Simulation summary

* Cl2 on the Si0.5Ge0.5(100) surface bearing OH on Si and H on Ge of every dimer in the alternate-side configuration, coverage 0.82 per nm², reacted: split into Cl (on Ge) and Cl (on Si), 1 Cl-Cl bond opened: rev-vdW-DF2//r2SCAN+rVV10 (remark: not checked against measurements; one random arrangement of the alloy; other products may be lower) ΔE_ads, reactive, from the gas phase (exothermic < 0) -3.48 eV
* XeF2 on non-crystalline HfO2 with 6.7 F per nm², coverage 0.84 per nm², reacted: split into Xe (unbound) and 2 × F (on Hf), 2 Xe-F bonds opened: RPBE-D3//r2SCAN+rVV10 (remark: not checked against measurements; one small patch, and a learned potential made the glass; the surface is metastable, as it has a lower form; other products may be lower) ΔE_ads, reactive, from the gas phase (exothermic < 0) -1.97 eV
* SiH2I2 adsorbed on fluorinated rutile TiO2(110), with 5.2 terminal F and 5.2 bridging F per nm², coverage 0.87 per nm², reacted: split into SiHF2I (with F2 from the surface, unbound) and HI (unbound), 1 Si-H and 1 I-Si bonds opened and 1 I-H bond formed: HSE06-D3//r2SCAN+rVV10 (remark: not checked against measurements; electrons probably enter the slab's conduction band, so it's sensitive to the cell and method; depends on the slab's thickness; the surface is metastable, as it has a lower form; other products may be lower) ΔE_ads, reactive, from the gas phase (exothermic < 0) -1.65 eV
* XeF2 adsorbed on Si(100)-(2×1), with one NH2 and one H on each dimer, and every NH2 on the same side of the row, coverage 0.85 per nm², reacted: split into Xe (unbound) and 2 × F (on Si), 2 Xe-F bonds opened: RPBE-D3//r2SCAN+rVV10 (remark: not checked against measurements; other products may be lower) ΔE_ads, reactive, from the gas phase (exothermic < 0) -6.32 eV
* acetylacetone (enol) adsorbed on bare tetragonal SrTiO3(001), TiO2-ended, coverage 0.83 per nm², reacted: split into C5H7O2 (on Ti) and H (on O), 1 O-H bond opened: rev-vdW-DF2//r2SCAN+rVV10 (remark: the real surface's reconstruction is left out; other products may be lower) ΔE_ads, reactive, from the gas phase (exothermic < 0) -2.09 eV
* WCl5 adsorbed on hydroxylated bixbyite Y2O3(111), with 3.1 bridging OH per nm², coverage 0.52 per nm², reacted: split into WCl4 (on O and Y) and Cl (on Y), 1 W-Cl bond opened: HSE06-D3//r2SCAN+rVV10 (remark: not checked against measurements; other products may be lower) ΔE_ads, reactive, from the gas phase (exothermic < 0) -5.37 eV
* H2/Ni(111), clean surface, coverage 1.20 per nm², reacted: split into 2 × H (on Ni), 1 H-H bond opened: vdW-DF2 (remark: the same calculation in r2SCAN+rVV10 missed its lab check; other products may be lower) ΔE_ads, reactive, from the gas phase (exothermic < 0) -0.43 eV
* Zr(NEtMe)4 adsorbed on hydroxylated bixbyite In2O3(111), with 3.4 bridging OH per nm², coverage 0.56 per nm², reacted: ZrC12H33N4 (with H from the surface, on O): HSE06-D3//r2SCAN+rVV10 (remark: not checked against measurements; other products may be lower) ΔE_ads, reactive, from the gas phase (exothermic < 0) -2.31 eV
* HBr on the AlN(0001) surface with 3/4 ML OH and 1/4 ML H2O on the top Al atoms, coverage 1.00 per nm², reacted: split into Br (unbound) and H (on O), 1 Br-H bond opened: RPBE-D3//r2SCAN+rVV10 (remark: not checked against measurements; the slab has an unscreened polarization field; the surface is metastable, as it has a lower form; other products may be lower) ΔE_ads, reactive, from the gas phase (exothermic < 0) -0.87 eV
* Hf(NEtMe)4 adsorbed on bare Ti(0001), coverage 0.64 per nm², reacted: split into HfC12H30N4 (on Ti) and 2 × H (on Ti), 3 C-H bonds opened and 1 Hf-H and 1 Hf-C bonds formed: rev-vdW-DF2 (remark: the same calculation in r2SCAN+rVV10 missed its lab check; other products may be lower) ΔE_ads, reactive, from the gas phase (exothermic < 0) -6.64 eV
* InMe3 adsorbed on GaAs(100)-(2×2), ending in As dimers with one H each, coverage 0.78 per nm², reacted: split into InC2H6 (on As) and CH3 (on As), 1 In-C bond opened: r2SCAN+rVV10 (remark: not checked against measurements; other products may be lower) ΔE_ads, reactive, from the gas phase (exothermic < 0) -1.84 eV
* F2 adsorbed on bare rutile-phase SnO2(110), coverage 0.78 per nm², reacted: split into 2 × F (on Sn), 1 F-F bond opened: HSE06-D3//r2SCAN+rVV10 (remark: not checked against measurements; depends on the slab's thickness) ΔE_ads, reactive, from the gas phase (exothermic < 0) -4.16 eV
* ClF3 on the GaN(0001) surface with 3/4 ML NH2 and 1/4 ML NH3 on the top Ga atoms, coverage 0.95 per nm², reacted: split into F2Cl (unbound) and F (on N), 1 Cl-F bond opened: RPBE-D3//r2SCAN+rVV10 (remark: not checked against measurements; the slab has an unscreened polarization field; other products may be lower) ΔE_ads, reactive, from the gas phase (exothermic < 0) -2.13 eV
* EtSH adsorbed on bare 4H-SiC(11-20), coverage 0.93 per nm², reacted: split into C2H5S (on Si) and H (on C), 1 S-H bond opened: rev-vdW-DF2//r2SCAN+rVV10 (remark: the same calculation in r2SCAN+rVV10 missed its lab check; other products may be lower) ΔE_ads, reactive, from the gas phase (exothermic < 0) -3.04 eV
* Hf(NMe2)4 adsorbed on amorphous Ta2O5 with 4.7 OH per nm², coverage 0.79 per nm², reacted: HfC8H26N4 (with H2 from the surface, on O): RPBE-D3//r2SCAN+rVV10 (remark: not checked against measurements; one small patch, and a learned potential made the glass; the surface is metastable, as it has a lower form; other products may be lower) ΔE_ads, reactive, from the gas phase (exothermic < 0) -4.02 eV
* RuO4 adsorbed on H-terminated Ge(100)-(2×1) with one H per dimer atom, coverage 0.78 per nm², reacted: split into GeRuO3H (with GeH from the surface, on Ge) and O (on Ge), 1 Ru-O bond opened: r2SCAN+rVV10 (remark: not checked against measurements; other products may be lower) ΔE_ads, reactive, from the gas phase (exothermic < 0) -3.71 eV
* Si2H6 on fluorinated β-Ga2O3(010) (2.9 terminal F and 8.7 bridging F per nm²), coverage 0.73 per nm², reacted: split into SiH2F (with F from the surface, on O) and SiH4 (unbound), 1 Si-H and 1 Si-Si bonds opened and 1 Si-H bond formed: HSE06-D3//r2SCAN+rVV10 (remark: not checked against measurements; the surface is metastable, as it has a lower form; other products may be lower) ΔE_ads, reactive, from the gas phase (exothermic < 0) -1.13 eV
* EtSH adsorbed on zinc-blende ZnS(110), with one H2S for each top Zn, a third of them split into SH and H, coverage 0.82 per nm², reacted: its S on 1 Zn, H2S came loose from the slab, and in the surface 1 S-Zn bond opened: r2SCAN+rVV10 (remark: not checked against measurements; other products may be lower) ΔE_ads, reactive, from the gas phase (exothermic < 0) -0.52 eV
* Cl2 adsorbed on the clean In0.5Ga0.5As(110) surface, coverage 0.69 per nm², reacted: split into Cl (on In) and Cl (on As), 1 Cl-Cl bond opened: HSE06-D3//r2SCAN+rVV10 (remark: the same calculation in r2SCAN+rVV10 missed its lab check; the alloy is an ordered stand-in; other products may be lower) ΔE_ads, reactive, from the gas phase (exothermic < 0) -3.39 eV
* (methylcyclopentadienyl)trimethylplatinum on pristine tantalum (110), coverage 0.81 per nm², reacted: split into PtC8H13 (on Ta) and CH3 (on Ta), 4 Pt-C bonds opened: vdW-DF2 (remark: the same calculation in r2SCAN+rVV10 missed its lab check; other products may be lower) ΔE_ads, reactive, from the gas phase (exothermic < 0) -3.06 eV
* AlMe2(OiPr) adsorbed on bare β-Si3N4(0001), coverage 0.67 per nm², reacted: split into Al (on N), 2 × CH3 (on Si) and C3H7O (on Si), 2 Al-C and 1 Al-O bonds opened: ωB97M-V//r2SCAN+rVV10 (remark: not checked against measurements; counts from the monomer, though the vapour can be largely dimers; the surface is metastable, as it has a lower form; other products may be lower) ΔE_ads, reactive, from the gas phase (exothermic < 0) -8.16 eV
* DMAS precursor on a clean IrO2(110) surface, coverage 0.83 per nm², reacted: split into SiC2H7N (on Ir and O), H (on O) and H (on Ir), 2 Si-H bonds opened: rev-vdW-DF2 (remark: the same calculation in r2SCAN+rVV10 missed its lab check; the thin slab distorts; other products may be lower) ΔE_ads, reactive, from the gas phase (exothermic < 0) -5.70 eV
* GaEt3 adsorbed on bare Cu2O(111), coverage 0.81 per nm², reacted: split into GaC4H10 (on O) and CuC2H5O (with CuO from the surface, unbound), 1 Ga-C bond opened: RPBE-D3//r2SCAN+rVV10 (remark: not checked against measurements; other products may be lower) ΔE_ads, reactive, from the gas phase (exothermic < 0) -3.32 eV
* OH adsorbed on α-cristobalite SiO2(101) with 4.9 OCH3 per nm², coverage 0.61 per nm², reacted: OH2 (with H from the surface, unbound): r2SCAN+rVV10 (remark: not checked against measurements; other products may be lower) ΔE_ads, reactive, from the gas phase (exothermic < 0) -1.37 eV